DFT results

Compound; Symmetry; Functional; Heat of formation [eV/atom]
Cu2PdZn4; I4/mmm; HSE; -0.22